{"formula": "thermal Ru(hfac)2(CO)2/H2O ALD process for Ru on Ru(0001)", "case": "doses: 10 Pa for 2 s then 100 Pa for 10 s, with 5 s purges, hfac: hexafluoroacetylacetonate", "xc": "a mean-field microkinetic model on r²SCAN+rVV10//rev-vdW-DF2 (worse than guessing on published processes)", "remark": "this model missed its lab check; the model has no sink for the precursor's carbon, so any that stays limits growth; no growth of Ru, with solid C favoured; that may be false, as this functional puts deposition too far uphill", "net number of Ru atoms deposited per unit area per cycle at 100 °C [atoms/nm²]": 0.00, "net number of Ru atoms deposited per unit area per cycle at 200 °C [atoms/nm²]": 0.019}